DFT results

an O vacancy in amorphous In-Ga-Zn oxide (In:Ga:Zn = 1:3:6), 154-atom sample no. 5
functional: DFT-HSE06
remark: a learned potential made the glass; not checked against measurements; the RPA puts such levels lower in energy
trap depth below E_C of the (+2/0) level, with the energetically preferred site taken for each charge: 0.03 eV

BN (space group F-43m), H on N's site, charge +1, 1 unpaired electron, no free-carrier scattering, 1e20 defects/cm³
functional: PBEsol (partly with r²SCAN force constants) + T-matrix and Boltzmann transport
remark: the same calculation in r2SCAN missed its lab check on dopants that give free carriers; the defect's scattering is probably a little low; leaves out scattering by the defect's spin or reorientation; from a small supercell, whose images affect the defect strongly
decrease in the lattice contribution to the thermal conductivity at room temperature: 65 %
thermal resistivity increment ΔW (300 K): 2.2 m K/kW

amorphous multicomponent oxide with In, Ga and Zn cations in a mole ratio of 3:1:1, O atom (bonded to 3 In at 2.09 to 2.21 Å), pristine, quenched model 4
functional: LAK on r²SCAN geometries
remark: such values missed their lab check; a learned potential made the glass; the sign means little, as η is near 1
electric quadrupole coupling constant C_Q of the O-17 nucleus: 1.52 MHz

amorphous multicomponent oxide with In, Ga and Zn cations in a mole ratio of 1:1:2, Zn atom (bonded to 4 O at 1.88 to 2.17 Å), pristine, quenched model 3
functional: r²SCAN with semicore states
remark: such values missed their lab check; a learned potential made the glass
⁶⁷Zn quadrupolar coupling constant C_Q: 31.4 MHz

Ga1 In1 O4 Zn1 (space group R3m), Ag in an interstitial position (Ag_i), each chemical potential set to the energy per atom of the pure element
functional: rev-vdW-DF2 with HSE06 band edges
remark: a lower state may be missing; not checked against measurements
E_form (E_F at midgap): 2.84 eV
defect charge state q (E_F at midgap): 1 e

gas-phase reaction In(NMe2)3 → InH(NMe2)2 + MeN=CH2
functional: PBE0-D3(BJ)
remark: not checked against measurements
heat of reaction at 298 K (ΔH, negative if exothermic): 87.7 kJ/mol
ΔS_rxn at 298 K and 1 bar: 173 J/(mol K)

gaseous TeHBr, name: bromohydridotellurium
functional: ωB97X-D3(BJ)
zero-point vibrational energy: 0.195 eV

Ca2 Sn6 Zn3 (space group Cmcm), r2SCAN-relaxed structure, c < a < b
functional: LAK
areal ballistic conductance for transport normal to the (001) plane: 0.244 ×10¹⁵ S/m²
areal ballistic conductance for transport normal to the (100) plane: 0.237 ×10¹⁵ S/m²
areal ballistic conductance for transport normal to the (010) plane: 0.159 ×10¹⁵ S/m²
areal ballistic conductance for transport normal to the (110) plane: 0.237 ×10¹⁵ S/m²
areal ballistic conductance for transport normal to the (101) plane: 0.241 ×10¹⁵ S/m²
areal ballistic conductance for transport normal to the (011) plane: 0.242 ×10¹⁵ S/m²

eta2-CuAl, r²SCAN geometry, b < c < a setting
functional: PBEsol + Boltzmann transport with a constant mean free path
remark: not checked against measurements
[ρ(B) − ρ(0)]/ρ(0) (orbital, B ⊥ J, mean of three axes, Bλ = 100 T nm): 1.8 %
[ρ(B) − ρ(0)]/ρ(0) (orbital, B ⊥ J, mean of three axes, Bλ = 1000 T nm): 35 %
orbital Δρ/ρ (B ∥ I, three-axis average, Bℓ = 100 T nm): 0.95 %
orbital Δρ/ρ (B ∥ I, three-axis average, Bℓ = 1000 T nm): 18 %

amorphous Al2O3 with 7.2 OH per nm², C atom (bonded to 3 H and C) of intact adsorbed EtSH, coverage 0.90 per nm²
functional: r²SCAN+rVV10
remark: one small patch, and a learned potential made the glass; the surface is metastable, as it has a lower form
carbon–hydrogen bond length: 1.09 Å
bond distance R(C–C): 1.51 Å
z − z(top heavy atom of the adsorbate-free surface): 0.9 Å

MFM capacitor at V = 0 (film: Pca21 Hf0.5Zr0.5O2 (001), both electrodes: Mo (110)), 8 cation monolayers of ordered alloy strained +2% biaxially, misfit taken up by straining the bcc Mo, atomically abrupt interfaces, no domain walls, polarization referred to the cubic fluorite structure
functional: r²SCAN+rVV10
remark: the same calculation in HSE06 missed its lab check
φ_Bn at the interface where P points from the electrode into the film: 1.53 eV
E_C − E_F at the interface that the polarisation points towards: 1.43 eV
hole barrier height for polarization directed away from the interface: 3.03 eV
p-type SBH (polarization into the interface): 3.14 eV

reaction Cu(acac)2* → Cu(acac)* + acac* on Al-terminated θ-CuAl2(001) precovered with 1.1 acac per nm², 1.83 nm² cell, acac: acetylacetonate
functional: harmonic transition-state theory on RPBE//rev-vdW-DF2
remark: it may split as it lands; the barrier may be far too high, as the path may not begin at the reactant's lowest pose; the surface itself rearranges; may be too fast, as any rise to the separated fragments isn't counted
200 °C forward rate constant, log10(k/s⁻¹): 3.1
300 °C forward rate constant, log10(k/s⁻¹): 4.8
400 °C forward rate constant, log10(k/s⁻¹): 6.1

amorphous SiO2 with 4.1 OH per nm², Cl atom (in BCl2; bonded to B; one of 2 alike) of the adsorbed product of the step O-H* + BCl3 → O-BCl2* + HCl, coverage 0.69 per nm²
functional: r²SCAN ΔSCF on r²SCAN+rVV10 geometries
remark: not checked against measurements; one small patch, and a learned potential made the glass; the surface is metastable, as it has a lower form; the product may have lower forms
Cl 2p3/2 binding energy shift relative to Cl bonded to B in gas-phase BCl3: -0.75 eV
initial-state term of ΔE_B(Cl 2p3/2) relative to Cl attached to B in BCl3 gas: -0.20 eV
Cl 2p3/2 BE shift due to final-state effects, referenced to Cl bound to B in BCl3 vapor: -0.55 eV

gaseous SnEt3Cl, name: chlorotriethyltin
functional: ωB97M-V//ωB97X-D3(BJ)
remark: not checked against measurements
IE_v: 9.30 eV
first adiabatic ionization energy: 8.44 eV
electron affinity (adiabatic): 0.19 eV
vertical electron detachment energy of the anion: 1.90 eV

SiHCl3 adsorbed on F-terminated Si(100)-(2×1) with one F per dimer atom, molecularly adsorbed at 0.85 per nm²
functional: r²SCAN+rVV10
remark: at best metastable, as a reacted form is lower in r2SCAN+rVV10
total Bader charge summed over the adsorbate atoms, net of nuclear charge: 0.03 e
adsorption-induced vacuum level shift: -0.20 eV

Hf1 O2 (space group Pca2_1), complex formed by an O vacancy and an O vacancy (VO–VO), charge -1, spin 1/2, on the O site with 4 Hf at a mean 2.18 Å and the O site with 4 Hf at a mean 2.18 Å, about C1 symmetry, nucleus: Hf with 6 O at 2.06 to 2.22 Å, 3.4 Å from the atom with the most spin
functional: DFT-HSE06
remark: hardly checked against measurements for such a metal; this charge is never the stable one; the electron may be partly the host's own; the orbital term is left out, and may be large; the isotropic part lacks core polarization
principal component of A(¹⁷⁷Hf) with the smallest absolute value: -12.5 MHz
intermediate-magnitude principal value of the ¹⁷⁷Hf hyperfine tensor: -15.8 MHz
principal component of A(¹⁷⁷Hf) with the largest absolute value: -18.0 MHz

amorphous In-Ga-Zn oxide (In:Ga:Zn = 3:1:2), Zn atom (bonded to 4 O at 1.90 to 2.07 Å), defect-free, quenched sample 7
functional: HSE06 on r²SCAN geometries
remark: such values missed their lab check; a learned potential made the glass
⁶⁷Zn quadrupolar coupling constant C_Q: 10.1 MHz

amorphous multicomponent oxide with In, Ga and Zn cations in a mole ratio of 5:1:3, 8 Ga atoms, pristine, quenched model 4
functional: DFT-r2SCAN
remark: such values missed their lab check; a learned potential made the glass
absolute gallium-71 quadrupolar coupling C_Q averaged over all gallium atoms: 14.8 MHz
mean absolute ⁷¹Ga quadrupolar coupling constant C_Q over the 6 sites coordinated by 4 O atoms: 14.8 MHz

La2O3 (space group P-3m1), A-type structure, in tension along [10-10], other stresses relaxed
functional: HSE06 on r²SCAN geometries
remark: on a coarse k-mesh that may miss the band edges
E_g at σ_max(r2SCAN): 4.39 eV

threefold-coordinated Si atom (Si_3≡Si•) near the interface of HfO2/SiO2 on Si(001), 0.6 Å into the Si from interface 4, the lower (001) face of Si against SiO2, total charge 0, reaction: Si• + HF → Si-F + H
functional: DFT-HSE06
remark: one path at one site in one model; the released atom ends up bonded, not free; the reactants have a lower arrangement; not checked against measurements
energy change from the isolated neutral dangling bond and gaseous HF to the initial state: -0.04 eV

monoclinic (P21/c) Hf0.5Zr0.5O2 with Sr on 3.12% of the cation sites and compensating vacancies on 1.56% of the O sites, clamped to the polar phase's (111) plane at -1% biaxial strain, in its own lowest orientation, one quasi-random Zr16Hf15SrO63 cell
functional: r²SCAN+rVV10
remark: not checked against measurements; the monoclinic phase is strongly distorted
shortest pseudocubic lattice parameter: 5.072 Å
intermediate pseudo-cubic cell parameter: 5.162 Å
longest pseudocubic lattice parameter: 5.369 Å

amorphous Ga-Zn oxide (Ga:Zn = 1:5), O atom (bonded to 1 Ga and 3 Zn at 1.91 to 2.08 Å), defect-free, quenched sample 1
functional: HSE06 on r²SCAN geometries
remark: such values missed their lab check; a learned potential made the glass
electric quadrupole coupling constant C_Q of the O-17 nucleus: 2.15 MHz

the gas-phase ion-pair formation e⁻ + GaMe3(CO) → GaMe3⁻ + CO⁺ + e⁻
functional: ωB97M-V//ωB97X-D3(BJ)
remark: not checked against measurements
0 K thermochemical limit for the reaction: 14.57 eV

W (110), bare, reaction MoCl5 → MoCl4* + Cl* at a full inhibitor layer of trimethoxy(phenyl)silane (bound by SiPh(OMe)3 → SiC9H13O3* + ½ H2; 1.3 per nm²), less one molecule per cell,, in-plane cell area 1.48 nm², pressure of the gas 10 Pa
functional: transition-state theory on optB88-vdW//r²SCAN+rVV10
remark: not checked against measurements; an unconfirmed saddle; other bonds change too; the product can fall back, so it assumes a further step that takes 1 s; with estimated vibrations
log10 of the net rate per site in s⁻¹ at 250 °C, ignoring competing reactions: -0.2
log10 of the net rate per site in s⁻¹ at 400 °C, ignoring competing reactions: 0.0
log10 of the net rate per site in s⁻¹ at 550 °C, ignoring competing reactions: 0.2

otherwise clean Ge(001)-2x1 strained in plane by −3.0%, reaction H* + H* → H2(g) (recombinative desorption) at neighbouring atoms of two dimers in one row (Ge-H and Ge-H), 2.41 nm² supercell
functional: RPBE//r²SCAN+rVV10
remark: not checked against measurements; a state with two lone dangling bonds may have a lower, spin-polarized form
net reaction energy to the desorbed, separated products: 0.12 eV
reaction energy, final state = products on the surface before desorption: 0.36 eV

subsurface interstitial C under the Al/Rh-terminated RhAl(110) surface, 1.3 C atoms/nm², most stable site 2.15 to 4.3 Å deep
functional: rev-vdW-DF2
frequency ν of the softest of the three localized C modes with the host held fixed: 522 cm⁻¹
second lowest of the three C normal-mode frequencies in a rigid host: 540 cm⁻¹
C local vibrational mode (LVM) frequency, highest of three, host frozen: 793 cm⁻¹

bilayer-stepped 4H-SiC(000-1), otherwise H-saturated, reaction Br* + H* → HBr(g) (recombinative desorption) at an atom of a step's edge and a top atom bonded to it (Si-Br and C-H), 2.62 nm² supercell
functional: r²SCAN+rVV10
remark: the saddle may be that of another motion
d(Br–H) at the TS (bond formed): 1.42 Å
d(C–H) at the TS (bond cleaved): 3.89 Å
d(Si–Br) at the TS (bond cleaved): 3.18 Å
lower bound on ν_imag at the transition state: 164 cm⁻¹

dissociation of gaseous NSi2H6 into SiH3N and SiH3, parent molecule: disilylaminyl radical
functional: PBE0-D3(BJ)//ωB97X-D3(BJ)
remark: not checked against measurements
bond dissociation energy (BDE) at 0 K: 3.94 eV

CH3CH(CH3)CH2CH(CH3)CH3_ads on ruthenium (10-11)
functional: rev-vdW-DF2
remark: this method missed its lab check
adsorption energy, with more negative values meaning stronger binding: -0.80 eV
formation energy referenced to gas-phase CH4 and H2: 2.95 eV

gas-phase reaction SiCl3OCH(CH2N(CH3)2)(CH3) → CH3N(CH2)CH3 + SiCl3OCHCH3
functional: a collision-limit estimate on ωB97M(2)//PBE0-D3(BJ) with Lindemann falloff
remark: not checked against measurements
decadic logarithm of the maximum rate coefficient in s⁻¹ at 300 °C in 100 Pa of N2: -9.8

aqueous conversion of [Sn(NH3)2(H2O)2]²⁺ (distorted seesaw, singlet) to [Sn(NH3)2(H2O)]²⁺ (trigonal pyramidal, singlet), liquid water as the balancing species
functional: LC-ωPBE-D3(BJ)/SMD//B3LYP-D4 with no outer waters
remark: not checked against measurements
ΔG° at 25 °C: 5.7 kJ/mol

Mo (110), bare, reaction Ta(NMe2)5 → Ta(NMe2)4* + NMe2* (Ta(NMe2)5 = pentakis(dimethylamido)tantalum), surface cell area 1.12 nm²
functional: optB88-vdW//r²SCAN+rVV10
remark: r2SCAN+rVV10 missed its lab check on barriers; the saddle covers only part of the step
transition-state energy referenced to the reactants at infinite separation: -1.02 eV